C$_{15}$H$_{15}$ClN$_4$O$_4$ [No. 2] by r2SCAN+rVV10 shifted to the HSE06 gap → calculated onset above band gap 0.04 eV, onset of direct absorption at 10 per μm 2.27 eV, direct absorption at 589 nm 0.00 per μm, efficiency of an ideal solar cell 0.5 μm thick by direct absorption 16.2 %
AgSc$_6$Zn$_5$ [No. 65] by r2SCAN → reflectance (450 nm) 46 %, reflectance (550 nm) 47 %, reflectance (633 nm) 48 %, reflectance (650 nm) 48 %
Ca$_2$Pd$_5$Sn [No. 107] by r2SCAN → plasma frequency 2.48 eV, rms Fermi velocity 4.05 ×10⁵ m/s, resistivity times mean free path 36.7 ×10⁻¹⁶ Ω m², lowest plasma frequency 1.57 eV, highest plasma frequency 2.83 eV, resistivity times mean free path along best axis 27.3 ×10⁻¹⁶ Ω m²
Ni21Pt2B6 [Fm-3m] by r2SCAN → site moments (Pt) 0.05 μB
GaIr$_5$Sc$_6$ [No. 71] by r2SCAN → elastic constant (C11) 267 GPa, elastic constant (C12) 122 GPa, elastic constant (C13) 92.6 GPa, elastic constant (C22) 249 GPa, elastic constant (C23) 119 GPa, elastic constant (C33) 268 GPa
C$_{15}$H$_{10}$CsNO$_4$ [No. 4] by r2SCAN+rVV10 → mean Bader charge (Cs) 0.91 e, mean Bader charge (C) 0.32 e, mean Bader charge (O) -1.26 e, mean Bader charge (N) -1.25 e, mean Bader charge (H) 0.06 e
CeBr2Cl2 [P2/c] by r2SCAN+rVV10 → shear modulus 4.4 GPa, Young's modulus 11.6 GPa, Poisson ratio 0.31, density 3.74 g/cm³, hydrostatic bulk modulus 10.0 GPa, universal anisotropy index 0.62
MgP$_2$Rh$_2$ [No. 139] by r2SCAN → wavelength (dip in reflectance) 650 nm, reflectance (dip in reflectance) 46 %